Calculated properties

At the rev-vdW-DF2 level, the reaction SiH2* → SiH* + H* on Si-terminated hexagonal MoSi2(10-11) (remark: not checked against measurements) shows a ΔrE for separately adsorbed species of -0.53 eV.
At the ωB97M(2) with measured sublimation enthalpies level, the reaction AlH3(N(CH3)3)(g) + IrF6(g) → Ir(s) + AlF3(g) + N(CH3)3(g) + 3 HF(g) (remark: the same calculation in ωB97M-V missed its lab check) shows a ΔHr at 298 K of -10.71 eV.
According to PBEsol, wurtzite AlN with Yb on 8.33% of the cation sites (stress-free, one quasi-random Al44Yb4N48 cell) has a piezoelectrically stiffened longitudinal sound velocity along the c axis of 9.11 km/s.
According to optB88-vdW//r2SCAN+rVV10, a full inhibitor layer of (dimethylamino)dimethyl(3,3,3-trifluoropropyl)silane (bound by SiMe2(C2H4CF3)(NMe2) + H* → SiC5H10F3* + C2H7N) on a-SiO2 (4.1 OH/nm²) (in-plane cell area 1.45 nm², areal density of 2.1 molecules/nm²) (remark: r2SCAN+rVV10 missed its lab check on layers' densities and losses; one patch of a glass that a learned potential made; the slab has a lower form) has an average reaction energy per molecule of -1.29 eV and a reaction energy for refilling the vacancy left by the most weakly bound molecule of -1.40 eV.
According to CCSD(T)//ωB97X-D3(BJ), the gas-phase dissociative electron attachment e⁻ + ZrMeF2 → ZrF2 + CH3⁻ (remark: not checked against measurements; a ground state's spin is unsure) has a 0 K thermochemical threshold energy of 3.17 eV.
At the collision theory for hard spheres 5 Å across level, the gas-phase ligand exchange RhCl3 + AlI3 → RhCl2I + AlClI2 (remark: not checked against measurements; no saddle was found, and the real rate may be far lower; needs a change of spin, so may be far slower; the pair may be trapped as a complex) shows an upper limit on log10 of the high-pressure limiting rate coefficient in cm³ molecule⁻¹ s⁻¹ for the singlet channel at 100 °C of -9.7, an upper limit on log10 of the high-pressure limiting rate coefficient in cm³ molecule⁻¹ s⁻¹ for the singlet channel at 200 °C of -9.7, an upper limit on log10 of the high-pressure limiting rate coefficient in cm³ molecule⁻¹ s⁻¹ for the singlet channel at 300 °C of -9.6 and an upper limit on log10 of the high-pressure limiting rate coefficient in cm³ molecule⁻¹ s⁻¹ for the singlet channel at 400 °C of -9.6.
According to ωB97M-V//ωB97X-D3(BJ), gaseous SiF2Br (name: bromodifluorosilyl radical) has a Si 3s character of the vertically ionized orbital of 32 %, a Si 3p character of the vertically ionized orbital of 28 %, a Br 4p character of the vertically ionized orbital of 22 %, a F 2p character of the vertically ionized orbital of 13 %, a fraction of the vertically ionized orbital outside the occupied free-atom shells of 6 % and an RMS radius of the vertically ionized orbital of 1.7 Å.
At the r2SCAN ΔSCF on r2SCAN+rVV10 geometries level, a C atom (bonded to 3 H and Si; one of 3 alike) of intact adsorbed SiMe3(OMe) on Mo(110), with half a layer of O in threefold hollows (2×1) (coverage 0.89 per nm²) (remark: its lab check passed, but had no case like this; at best metastable, as a reacted form is lower) shows a binding energy of the C 1s photoemission line (zero at the Fermi level, calibrated using one measured line) of 284.14 eV.
According to HSE06 on r2SCAN+rVV10 geometries, polar orthorhombic (Pca21) HfO2 with Zr on 50% of the cation sites, with the dopants filling adjacent cation planes in turn, normal to the polar phase's a axis (stress-free, Hf16Zr16O64 cell) has a computed band-gap energy (counting any defect levels) of 5.70 eV.
At the r2SCAN level, sulfur incorporated on the arsenic sublattice (S_As) in CuAu-I ordered In0.5Ga0.5As [#115] (+1 charge state, (001) monolayer superlattice of In and Ga planes approximating the largely random alloy) shows a ⟨q_Bader⟩ over 2 Ga atoms at 2.5 Å from the defect centre of 0.76 e, a ⟨q_Bader⟩ over 2 In atoms at 2.7 Å from the defect centre of 0.79 e, a ⟨q_Bader⟩ over 4 As atoms at 4.0 Å from the defect centre of -0.69 e, a ⟨q_Bader⟩ over 4 As atoms at 4.1 Å from the defect centre of -0.69 e and a ⟨q_Bader⟩ over 3 As atoms at 4.3 Å from the defect centre of -0.69 e.
According to HSE06 on r2SCAN geometries, β-Ga2O3 (C2/m) with W on 4.17% of the Ga sites (1.6×10²¹ cm⁻³) (periodic array of neutral dopants, site beside 6 O, at the undoped r2SCAN lattice, site symmetry m, no spin-orbit coupling) (remark: not checked against measurements) has a computed mean energy of the second-lowest majority-spin impurity band in the gap (above the valence band edge) of 3.86 eV, a computed bottom of the second-lowest majority-spin impurity band in the gap (above the valence band edge) of 3.78 eV, a computed top of the second-lowest majority-spin impurity band in the gap (above the valence band edge) of 3.89 eV, a filling of the second-lowest majority-spin impurity band in the gap of 100 %, a share on W of the second-lowest majority-spin impurity band in the gap of 79 % and a weight of the second-lowest majority-spin in-gap impurity band on the atoms neighboring W of 14 %.
At the HSE06 level, Pca2₁ ZrO2 with 6.25% Nb on cation sites and 3.12% N on anion sites (cell and ions relaxed to zero stress, single Zr30Nb2O62N2 SQS cell) (remark: not checked against measurements) shows a computed band-gap energy (counting any defect levels) of 4.61 eV.